Calculated properties

Calculations on a 2D sheet of GST124 (space group R3m) (2L) with r²SCAN+rVV10 (remark: doubtful) yield an electron affinity χ of 5.37 eV.